First-principles data

Pb2SSe (P4/nmm), (100) surface, 13.0 Å film by r2SCAN+SOC -> EA 3.87 eV
ordered Sn0.5Ge0.5Te (Pmc21), freestanding sheet, 1-layer slab by MGGAC (remark: doubtful) -> EA 3.15 eV
KMgSbCl6 (P312), (11-20) surface, 6.7 Å film by GGA-PBEsol -> EA 3.63 eV
(100)-oriented ScInZnSe3 surface (P21/m), 14.6-Å-thick slab by HSE -> EA 3.51 eV
ScInTe3 (Cmc21), freestanding sheet, 1-layer slab by HSE -> EA 4.38 eV
(010)-oriented ordered InP0.5As0.5 surface (Pmn21), 17.0-Å-thick slab by rev-vdW-DF2 -> EA 4.44 eV
ULa2O6 (P-3m1), (11-20) surface, 7.8 Å film by r2SCAN+rVV10 -> EA 2.99 eV
(110)-oriented SrAgBi surface (F-43m), 12.5-Å-thick slab by GGA-PBEsol -> EA 3.49 eV